Calculations on intermetallic MgTiCu₂Ga₂ in P3̄m1 (on the lattice of MgScCu2Ga2) with GGA-PBEsol yield a N(E) within ~0.2 eV of EF of 0.346 states/eV per atom, a Drude plasma energy ħω_p averaged over directions of 4.493 eV, an in-plane Drude plasma frequency of 4.425 eV, a Drude plasma energy ħω_p along the c axis of 4.627 eV, a ρ × λ (directional average) of 14.49 10⁻¹⁶ Ω m² and a product of resistivity and electron mean free path in the ab plane of 14.54 10⁻¹⁶ Ω m².
With GGA-PBEsol, we obtain for CaCuO2 in P4/mmm (-1.5% uniaxial strain along [110]) a N(E) within ~0.2 eV of EF of 0.172 states/eV per atom, a mean Fermi speed of 6.781 10⁵ m/s, an energy relative to the unstrained structure of 2.563 meV/atom and a uniaxial stress (tension positive) of -4.812 GPa.
Calculations on GdNiAs (gadolinium nickel arsenide) in P6₃/mmc (on the lattice of LaNiAs) with PBEsol+U yield a N(E) within ~0.2 eV of EF of 0.432 states/eV per atom, a spin polarisation of the electronic states near the Fermi level of 36.70 % and a max. atomic spin moment ms of 6.952 μ_B.
Calculations on La3C2 in P-3m1 with rev-vdW-DF2 yield a N(E) within ~0.2 eV of EF of 0.458 states/eV per atom.
With HSE, we obtain for intermetallic Ti₄Cr in I4/m a N(E) within ~0.2 eV of EF of 0.725 states/eV per atom.
Calculations on MgPt4AgSb in P4/mmm with r²SCAN yield a N(E) within ~0.2 eV of EF of 0.259 states/eV per atom.
With HSE, we obtain for intermetallic NbCuZn in Cmcm a N(E) within ~0.2 eV of EF of 0.476 states/eV per atom.
With rVV10, we obtain for CoGe₂N₂S₂ in C2/m (at 2 GPa) a N(E) within ~0.2 eV of EF of 0.412 states/eV per atom.
With GGA-PBEsol, we obtain for intermetallic Mg₂ScSn in P4/mmm (at 4 GPa) a N(E) within ~0.2 eV of EF of 0.361 states/eV per atom and a mean Fermi speed of 6.491 10⁵ m/s.
With GGA-PBEsol, we obtain for Ti2Ru2CN in Imm2 a N(E) within ~0.2 eV of EF of 0.604 states/eV per atom, a Hill-averaged shear modulus GH of 99.13 GPa, an E_VRH of 258.2 GPa, a Drude plasma energy ħω_p averaged over directions of 3.797 eV, a ρ × λ (directional average) of 11.26 10⁻¹⁶ Ω m² and a νH of 0.302.
With r²SCAN+rVV10, we obtain for intermetallic Zn₂GaAl₂ in P2/m a N(E) within ~0.2 eV of EF of 0.309 states/eV per atom.
With vdW-DF2, we obtain for HfCoGe₂ (hafnium cobalt germanide) in P4/nmm (+4.5% biaxial strain in the (110) plane) a N(E) within ~0.2 eV of EF of 0.556 states/eV per atom.